Simulation summary

* α-cristobalite SiO2(101) with 4.9 single silanols per nm², band of the antisymmetric C-H stretch of CH3 bonded to N (the highest in wavenumber of 3 such; one mode per cell) at the reacting site after the step O-H* + Hf(NEtMe)4 → O-Hf(NEtMe)3* + HNEtMe, 1.6 nm² cell: rev-vdW-DF2 (remark: such values missed their lab check in r2SCAN+rVV10; the product may have lower forms) harmonic wavenumber 3050 cm-1
* β-Si3N4(0001) with 6.0 NH2/nm² and 6.0 NH/nm², band of the wag of NH2 bonded to two Si (one mode per cell) at the reacting site after the step N-MoF5* + N2H4 → N-MoF4(NHNH2)* + HF (earlier: MoF6 binds at N-H and loses F as HF; one surface proton had also moved), A_cell = 1.5 nm²: rev-vdW-DF2 (remark: such values missed their lab check in r2SCAN+rVV10; the product may have lower forms) harmonic wavenumber 1211 cm-1
* H-terminated Si(100)-(2×1) (one H per dimer atom), band of the Si-H stretch of SiH bonded to three Si (2 modes per cell) at the reacting site before the step Si-H* + SiMe3Cl → Si-SiMe3* + HCl, A_cell = 1.2 nm²: rev-vdW-DF2 harmonic wavenumber (intensity-weighted mean) 2081 cm-1